At the DFT-r2SCAN level, PrFe2Ge2 (space group I4/mmm) shows a formation energy of -0.45 eV per atom.

According to DFT-r2SCAN, Tb2Pd5Ge2 (space group C2/m) has a density ρ of 10.16 g cm⁻³, a signed distance to the hull of all other phases (positive above) of 79 meV atom⁻¹ and a DOS at E_F of 0.42 per eV per atom.

According to DFT-r2SCAN, P at an interstitial site in Hf4TaN4 (space group I4/m) has an E_b of one added P atom of -0.56 eV, a V(host + one P atom) − V(host) of 13.5 Å3 and a change in total cell magnetisation on addition of one phosphorus atom of 0.00 Bohr magnetons.

At the r²SCAN+U level, AgMnF4 (space group P21/c) (remark: the magnetic order is undecided) shows a magnetization M of 0.67 μ_B/atom.

At the DFT-r2SCAN level, LiMgPd2 (space group Fm-3m) shows a magnetization M of 0.00 μ_B/atom.

According to DFT-r2SCAN, Ir7MoN16 (space group P1) has a shear modulus μ of 174 GPa and a Young's modulus of 449 GPa.

At the DFT-r2SCAN level, Ta3O6N (space group Cm) shows a formation energy of -2.81 eV per atom.

According to r²SCAN+rVV10, ScZr2Bi (space group Cmcm) has a shear modulus μ of 38 GPa and a Young's modulus of 99 GPa.

At the r²SCAN+rVV10 level, Ag4Bi2O5 (space group Pnna) shows a bulk modulus K of 55 GPa.

At the the study of adsorption in HSE06+D4 (starting from r²SCAN's structures) level, the (103) facet of LaPd2P2 (space group I4/mmm) shows a ΔE_ads of H (HSE06-D4) of -0.37 eV, a CO adsorption energy (HSE06+D4) of -0.61 eV and a ΔΔE_ads(H − CO) with the D4-corrected HSE06 hybrid functional of 0.24 eV.

According to DFT-HSE06, Ga2AlAsTe3 (space group Cm) has a calculated E_g^dir of 0.75 eV.

At the DFT-r2SCAN level, Sc3InO (space group Pm-3m) shows a shear modulus μ of 68 GPa and a Young's modulus of 168 GPa.

According to DFT-r2SCAN, the (10-10) facet of Er2Ni12Ge7 (space group P-6) (spin-restricted) has a surface energy γ of 1.48 J/m^2.

According to DFT-r2SCAN, Co7Ni (space group Fm-3m) has a bulk modulus K of 212 GPa.

According to DFT-r2SCAN, H at an interstitial site in Pd5B (space group P21/c) has an E_b of one added H atom of 0.13 eV, a V(host + one H atom) − V(host) of 3.8 Å3 and a change in total cell magnetisation on addition of one hydrogen atom of 0.00 Bohr magnetons.

According to r²SCAN+rVV10, monoclinic VTe2 (space group C2/m) has a formation energy of -0.45 eV per atom.

According to DFT-r2SCAN, BaSrMgTeO6 (space group F-43m) has a calculated energy band gap of 3.16 eV.

At the DFT-r2SCAN level, NbNi2 (space group Fd-3m) shows a calculated energy band gap of 0.00 eV.

At the DFT-HSE06 level, LiBaP (space group P63/mmc) shows a calculated energy band gap of 1.68 eV.

At the RPBE level, the (010) facet of Cu2HgGeTe3S (space group Cm) shows an adsorption energy of atomic hydrogen at the GGA-RPBE level of 0.58 eV.

According to DFT-HSE06, Ga2SiSe (space group I-42d) has a calculated energy band gap of 1.74 eV.

According to DFT-r2SCAN, V3Mn3Si2 (space group R32) has a maximum local magnetic moment of 1.86 Bohr magnetons, a volume magnetization μ_0M of 0.31 T and an absolute spin polarisation at the Fermi level of 26 %.

At the DFT-r2SCAN level, ErLu2Fe9 (space group R-3m) shows a density ρ of 9.33 g cm⁻³, a signed distance to the hull of all other phases (positive above) of 19 meV atom⁻¹ and a DOS at E_F of 0.53 per eV per atom.

According to derived from HSE06, and from the study of self-trapping (r²SCAN, with the carrier's self-interaction removed), with any spin-orbit correction, SrV2O6 (space group Pnma) has a calculated energy gap, corrected for any spin-orbit coupling, minus the depth of the self-trapped hole (STH) state measured from the VBM of 2.81 eV.